Calculated properties

Ti₅CN₄(110) in I4/mmm, tetragonal, 6.3 Å thick | DFT-r2SCAN | electron work function 2.98 eV
Hg3Zn2Se2Te3 in Cm, (010) surface, 8.7 Å film | PBEsol+D3(BJ) (remark: doubtful: it includes the strain energy of another functional's geometry) | surface energy γ 0.47 J m-2
Mg₅Rh₆Sn(010) in Cmmm, orthorhombic, 13.1 Å thick | vdW-DF-cx | electron work function 4.40 eV
Co₂Cu₂Al(001) in I4/mmm, tetragonal, 14.2 Å thick | DFT-PBEsol | surface energy γ 1.94 J m-2
hexagonal perovskite Ba₅Nb₄O₁₅, In(Nb) center (3-fold site), 1 out of 4 | DFT-PBEsol | substitutional energy 8.73 eV
ZrV₆Fe₂ in C2/m, monoclinic | SevenNet-l3i5 (machine-learned potential) | E_f -0.10 eV atom⁻¹
NbW₄Mo₂(100) in Fmm2, orthorhombic, 7.9 Å thick | r²SCAN+SOC | electron work function 4.09 eV
Sr2VNbO6 in C2/m, Lu substituting for Sr, 1 in 6 | DFT-PBEsol | unit-cell parameter a 9.561 angstrom | unit cell dimension b 5.558 angstrom | c-axis length 5.547 angstrom | doped-site bond distance d_avg, averaged over the 12 nearest neighbours 2.719 angstrom | change in average atomic volume -0.182 %
Pd₆Ag₂B(111) in Fm3̄m, cubic, 4.6 Å thick | DFT-HSE06 (remark: doubtful) | density of states within about 0.2 eV of the Fermi energy 0.339 states/eV per atom
SrTeF₆(100) in C2/m, monoclinic, 8.9 Å thick | PBEsol+D3(BJ) | EA 2.42 eV
La₂PtGa(010) in P2₁/m, monoclinic, 8.6 Å thick | DFT-r2SCAN | mean NN distance 2.814 angstrom | separation of the film's two opposite outermost atomic planes 6.604 angstrom | minimum distance between any two atoms 2.636 angstrom
ZrAuGe₂ in P4/mmm, tetragonal, Pd(Au) center, 1 out of 8 | DFT-PBEsol | density of states within about 0.4 eV of the Fermi energy 0.446 states/eV per atom